According to r²SCAN+rVV10, amorphous Si51H49 at 1.760 g/cm³ (remark: a learned potential made the glass; this method failed its lab check; its conductivities tend to be low) has a Allen-Feldman thermal conductivity (100 K) of 0.278 W/(m K), a Allen-Feldman thermal conductivity (150 K) of 0.345 W/(m K), a Allen-Feldman thermal conductivity (200 K) of 0.390 W/(m K), a Allen-Feldman thermal conductivity (250 K) of 0.422 W/(m K), a Allen-Feldman thermal conductivity (400 K) of 0.473 W/(m K) and a Allen-Feldman thermal conductivity (500 K) of 0.489 W/(m K). At the r²SCAN+rVV10 level, silicon-nitrogen-hydrogen glass (64 at.% Si, 9 at.% N and 27 at.% H, mass density 2.093 g cm⁻³) (remark: a learned potential made the glass; this method failed its lab check; its conductivities tend to be low) shows a Allen-Feldman thermal conductivity (600 K) of 0.612 W/(m K). At the r²SCAN+rVV10 level, amorphous Al76Hf17Si7 oxynitride with 8% N (remark: a learned potential made the glass; this method failed its lab check; its conductivities tend to be low) shows a Allen-Feldman thermal conductivity (600 K) of 1.39 W/(m K). According to r²SCAN+rVV10, Se$_{0.81}$Ge$_{0.09}$As$_{0.05}$Sb$_{0.05}$ glass (remark: a learned potential made the glass; this method failed its lab check; its conductivities tend to be low) has a Allen-Feldman thermal conductivity (100 K) of 0.122 W/(m K), a Allen-Feldman thermal conductivity (150 K) of 0.128 W/(m K), a Allen-Feldman thermal conductivity (200 K) of 0.130 W/(m K), a Allen-Feldman thermal conductivity (250 K) of 0.132 W/(m K), a Allen-Feldman thermal conductivity (400 K) of 0.133 W/(m K) and a Allen-Feldman thermal conductivity (500 K) of 0.133 W/(m K). At the r²SCAN+rVV10 level, B$_{0.69}$Ca$_{0.31}$O$_{1.34}$ glass (remark: a learned potential made the glass; this method failed its lab check; its conductivities tend to be low) shows a Allen-Feldman thermal conductivity (600 K) of 0.887 W/(m K). According to r²SCAN+rVV10, B$_{0.76}$N$_{0.24}$ glass (mass density 2.393 g cm⁻³) (remark: a learned potential made the glass; this method failed its lab check; its conductivities tend to be low) has a Allen-Feldman thermal conductivity (100 K) of 0.477 W/(m K), a Allen-Feldman thermal conductivity (150 K) of 0.852 W/(m K), a Allen-Feldman thermal conductivity (200 K) of 1.20 W/(m K), a Allen-Feldman thermal conductivity (250 K) of 1.49 W/(m K), a Allen-Feldman thermal conductivity (400 K) of 2.03 W/(m K) and a Allen-Feldman thermal conductivity (500 K) of 2.23 W/(m K). According to r²SCAN+rVV10, Si$_{0.63}$Al$_{0.17}$Ca$_{0.1}$Ge$_{0.1}$O$_{1.81}$ glass (remark: a learned potential made the glass; this method failed its lab check; its conductivities tend to be low) has a Allen-Feldman thermal conductivity (100 K) of 0.433 W/(m K), a Allen-Feldman thermal conductivity (150 K) of 0.589 W/(m K), a Allen-Feldman thermal conductivity (200 K) of 0.695 W/(m K), a Allen-Feldman thermal conductivity (250 K) of 0.771 W/(m K), a Allen-Feldman thermal conductivity (400 K) of 0.906 W/(m K) and a Allen-Feldman thermal conductivity (500 K) of 0.955 W/(m K). According to r²SCAN+rVV10, amorphous Al39Si31Hf21Zr9 oxynitride with 44% N (remark: a learned potential made the glass; this method failed its lab check; its conductivities tend to be low) has a Allen-Feldman thermal conductivity (600 K) of 1.11 W/(m K). At the r²SCAN+rVV10 level, amorphous Ti51Bi49 oxide (remark: a learned potential made the glass; this method failed its lab check; its conductivities tend to be low) shows a Allen-Feldman thermal conductivity (100 K) of 0.350 W/(m K), a Allen-Feldman thermal conductivity (150 K) of 0.494 W/(m K), a Allen-Feldman thermal conductivity (200 K) of 0.600 W/(m K), a Allen-Feldman thermal conductivity (250 K) of 0.676 W/(m K), a Allen-Feldman thermal conductivity (400 K) of 0.797 W/(m K) and a Allen-Feldman thermal conductivity (500 K) of 0.834 W/(m K). According to r²SCAN+rVV10, SnZnO$_{x}$ glass (Sn:Zn = 76:24) (remark: a learned potential made the glass; this method failed its lab check; its conductivities tend to be low) has a Allen-Feldman thermal conductivity (600 K) of 0.929 W/(m K). According to r²SCAN+rVV10, amorphous 68.4HfO₂–31.6Al₂O₃ (mol%) (remark: a learned potential made the glass; this method failed its lab check; its conductivities tend to be low) has a Allen-Feldman thermal conductivity (100 K) of 0.378 W/(m K), a Allen-Feldman thermal conductivity (150 K) of 0.561 W/(m K), a Allen-Feldman thermal conductivity (200 K) of 0.710 W/(m K), a Allen-Feldman thermal conductivity (250 K) of 0.822 W/(m K), a Allen-Feldman thermal conductivity (400 K) of 1.01 W/(m K) and a Allen-Feldman thermal conductivity (500 K) of 1.08 W/(m K). According to r²SCAN+rVV10, Si$_{0.63}$Y$_{0.37}$O$_{1.81}$ glass (remark: a learned potential made the glass; this method failed its lab check; its conductivities tend to be low) has a Allen-Feldman thermal conductivity (600 K) of 0.861 W/(m K). At the r²SCAN+rVV10 level, Ge$_{0.5}$Te$_{0.35}$Sb$_{0.1}$Sn$_{0.05}$ glass (remark: a learned potential made the glass; this method failed its lab check; its conductivities tend to be low) shows a Allen-Feldman thermal conductivity (100 K) of 0.162 W/(m K), a Allen-Feldman thermal conductivity (150 K) of 0.171 W/(m K), a Allen-Feldman thermal conductivity (200 K) of 0.174 W/(m K), a Allen-Feldman thermal conductivity (250 K) of 0.176 W/(m K), a Allen-Feldman thermal conductivity (400 K) of 0.178 W/(m K) and a Allen-Feldman thermal conductivity (500 K) of 0.178 W/(m K). At the r²SCAN+rVV10 level, Pb$_{0.45}$Nb$_{0.27}$Hf$_{0.2}$Bi$_{0.08}$O$_{1.65}$ glass (remark: a learned potential made the glass; this method failed its lab check; its conductivities tend to be low) shows a Allen-Feldman thermal conductivity (600 K) of 0.595 W/(m K). According to r²SCAN+rVV10, B$_{0.74}$N$_{0.26}$ glass (mass density 3.061 g cm⁻³) (remark: a learned potential made the glass; the glass is under strong stress; this method failed its lab check; its conductivities tend to be low) has a Allen-Feldman thermal conductivity (100 K) of 0.501 W/(m K), a Allen-Feldman thermal conductivity (150 K) of 0.983 W/(m K), a Allen-Feldman thermal conductivity (200 K) of 1.47 W/(m K), a Allen-Feldman thermal conductivity (250 K) of 1.89 W/(m K), a Allen-Feldman thermal conductivity (400 K) of 2.74 W/(m K) and a Allen-Feldman thermal conductivity (500 K) of 3.06 W/(m K). At the r²SCAN+rVV10 level, In$_{0.38}$Al$_{0.29}$Sn$_{0.17}$Ga$_{0.16}$O$_{1.58}$ glass (remark: a learned potential made the glass; this method failed its lab check; its conductivities tend to be low) shows a Allen-Feldman thermal conductivity (100 K) of 0.416 W/(m K), a Allen-Feldman thermal conductivity (150 K) of 0.569 W/(m K), a Allen-Feldman thermal conductivity (200 K) of 0.680 W/(m K), a Allen-Feldman thermal conductivity (250 K) of 0.760 W/(m K), a Allen-Feldman thermal conductivity (400 K) of 0.888 W/(m K) and a Allen-Feldman thermal conductivity (500 K) of 0.928 W/(m K). According to r²SCAN+rVV10, a-Ge₆Te₈₃Se₁₁ (remark: a learned potential made the glass; this method failed its lab check; its conductivities tend to be low) has a Allen-Feldman thermal conductivity (600 K) of 0.140 W/(m K). According to r²SCAN+rVV10, amorphous Si30Zr27Hf24Al19 oxynitride with 31% N (remark: a learned potential made the glass; this method failed its lab check; its conductivities tend to be low) has a Allen-Feldman thermal conductivity (100 K) of 0.374 W/(m K), a Allen-Feldman thermal conductivity (150 K) of 0.538 W/(m K), a Allen-Feldman thermal conductivity (200 K) of 0.662 W/(m K), a Allen-Feldman thermal conductivity (250 K) of 0.755 W/(m K), a Allen-Feldman thermal conductivity (400 K) of 0.912 W/(m K) and a Allen-Feldman thermal conductivity (500 K) of 0.965 W/(m K). At the r²SCAN+rVV10 level, Hf$_{0.5}$Zr$_{0.29}$Y$_{0.21}$O$_{1.9}$ glass (remark: a learned potential made the glass; this method failed its lab check; its conductivities tend to be low) shows a Allen-Feldman thermal conductivity (100 K) of 0.430 W/(m K), a Allen-Feldman thermal conductivity (150 K) of 0.600 W/(m K), a Allen-Feldman thermal conductivity (200 K) of 0.724 W/(m K), a Allen-Feldman thermal conductivity (250 K) of 0.812 W/(m K), a Allen-Feldman thermal conductivity (400 K) of 0.950 W/(m K) and a Allen-Feldman thermal conductivity (500 K) of 0.992 W/(m K). According to r²SCAN+rVV10, Te$_{0.75}$In$_{0.14}$Ge$_{0.11}$ glass (remark: a learned potential made the glass; this method failed its lab check; its conductivities tend to be low) has a Allen-Feldman thermal conductivity (100 K) of 0.122 W/(m K), a Allen-Feldman thermal conductivity (150 K) of 0.126 W/(m K), a Allen-Feldman thermal conductivity (200 K) of 0.128 W/(m K), a Allen-Feldman thermal conductivity (250 K) of 0.128 W/(m K), a Allen-Feldman thermal conductivity (400 K) of 0.129 W/(m K) and a Allen-Feldman thermal conductivity (500 K) of 0.129 W/(m K). At the r²SCAN+rVV10 level, silicon aluminum oxynitride glass (Al/(Si+Al) = 0.33, N/(N+O) = 0.38) (remark: a learned potential made the glass; this method failed its lab check; its conductivities tend to be low) shows a Allen-Feldman thermal conductivity (100 K) of 0.485 W/(m K), a Allen-Feldman thermal conductivity (150 K) of 0.747 W/(m K), a Allen-Feldman thermal conductivity (200 K) of 0.943 W/(m K), a Allen-Feldman thermal conductivity (250 K) of 1.09 W/(m K), a Allen-Feldman thermal conductivity (400 K) of 1.35 W/(m K) and a Allen-Feldman thermal conductivity (500 K) of 1.44 W/(m K). According to r²SCAN+rVV10, Ge$_{0.27}$Se$_{0.26}$Si$_{0.24}$Te$_{0.23}$ glass (remark: a learned potential made the glass; this method failed its lab check; its conductivities tend to be low) has a Allen-Feldman thermal conductivity (100 K) of 0.147 W/(m K), a Allen-Feldman thermal conductivity (150 K) of 0.157 W/(m K), a Allen-Feldman thermal conductivity (200 K) of 0.162 W/(m K), a Allen-Feldman thermal conductivity (250 K) of 0.164 W/(m K), a Allen-Feldman thermal conductivity (400 K) of 0.167 W/(m K) and a Allen-Feldman thermal conductivity (500 K) of 0.168 W/(m K). According to r²SCAN+rVV10, SiC glass (atomic ratio Si:C = 60:40, mass density 2.644 g cm⁻³) (remark: a learned potential made the glass; this method failed its lab check; its conductivities tend to be low) has a Allen-Feldman thermal conductivity (100 K) of 0.480 W/(m K), a Allen-Feldman thermal conductivity (150 K) of 0.731 W/(m K), a Allen-Feldman thermal conductivity (200 K) of 0.897 W/(m K), a Allen-Feldman thermal conductivity (250 K) of 1.00 W/(m K), a Allen-Feldman thermal conductivity (400 K) of 1.16 W/(m K) and a Allen-Feldman thermal conductivity (500 K) of 1.21 W/(m K). At the r²SCAN+rVV10 level, Ge$_{0.4}$S$_{0.21}$Te$_{0.21}$Se$_{0.18}$ glass (remark: a learned potential made the glass; this method failed its lab check; its conductivities tend to be low) shows a Allen-Feldman thermal conductivity (600 K) of 0.175 W/(m K). According to r²SCAN+rVV10, silicon-boron-nitrogen-hydrogen glass (29 at.% Si, 42 at.% B, 13 at.% N and 16 at.% H, mass density 2.162 g cm⁻³) (remark: a learned potential made the glass; this method failed its lab check; its conductivities tend to be low) has a Allen-Feldman thermal conductivity (600 K) of 0.880 W/(m K). According to r²SCAN+rVV10, Si$_{0.88}$Ti$_{0.12}$O$_{x}$ glass (remark: a learned potential made the glass; the cells have voids; this method failed its lab check; its conductivities tend to be low) has a Allen-Feldman thermal conductivity (100 K) of 0.457 W/(m K), a Allen-Feldman thermal conductivity (150 K) of 0.629 W/(m K), a Allen-Feldman thermal conductivity (200 K) of 0.749 W/(m K), a Allen-Feldman thermal conductivity (250 K) of 0.836 W/(m K), a Allen-Feldman thermal conductivity (400 K) of 0.993 W/(m K) and a Allen-Feldman thermal conductivity (500 K) of 1.05 W/(m K). According to r²SCAN+rVV10, La$_{0.82}$Hf$_{0.18}$O$_{1.59}$ glass (remark: a learned potential made the glass; this method failed its lab check; its conductivities tend to be low) has a Allen-Feldman thermal conductivity (600 K) of 0.814 W/(m K). At the r²SCAN+rVV10 level, Sb$_{0.29}$Ge$_{0.26}$Te$_{0.24}$Se$_{0.21}$ glass (remark: a learned potential made the glass; this method failed its lab check; its conductivities tend to be low) shows a Allen-Feldman thermal conductivity (100 K) of 0.152 W/(m K), a Allen-Feldman thermal conductivity (150 K) of 0.159 W/(m K), a Allen-Feldman thermal conductivity (200 K) of 0.161 W/(m K), a Allen-Feldman thermal conductivity (250 K) of 0.163 W/(m K), a Allen-Feldman thermal conductivity (400 K) of 0.164 W/(m K) and a Allen-Feldman thermal conductivity (500 K) of 0.164 W/(m K). At the r²SCAN+rVV10 level, amorphous Si60C27N13 at 2.200 g/cm³ (remark: a learned potential made the glass; this method failed its lab check; its conductivities tend to be low) shows a Allen-Feldman thermal conductivity (600 K) of 0.860 W/(m K). At the r²SCAN+rVV10 level, Al$_{0.38}$Hf$_{0.36}$La$_{0.26}$O$_{1.68}$ glass (remark: a learned potential made the glass; this method failed its lab check; its conductivities tend to be low) shows a Allen-Feldman thermal conductivity (600 K) of 0.899 W/(m K). At the r²SCAN+rVV10 level, Se$_{0.87}$As$_{0.08}$S$_{0.05}$ glass (remark: a learned potential made the glass; this method failed its lab check; its conductivities tend to be low) shows a Allen-Feldman thermal conductivity (600 K) of 0.136 W/(m K). According to r²SCAN+rVV10, O-Sn glass (33.3 at.% Sn, balance O) (remark: a learned potential made the glass; this method failed its lab check; its conductivities tend to be low) has a Allen-Feldman thermal conductivity (600 K) of 0.895 W/(m K).